Computed values

| crystal | space group | system | theory | remark | result |
|---|---|---|---|---|---|
| Cu4Ge2Se3S3 | Pmm2 | Pmm2 order with 56% unlike pairs | OFR2 | - | density of states within about 0.4 eV of the Fermi energy 0.179 states/eV per atom |
| Zn<sub>2</sub>SO<sub>4</sub> | P2/c | - | r²SCAN+D3(BJ) | doubtful | average electron effective mass 0.40 m₀ |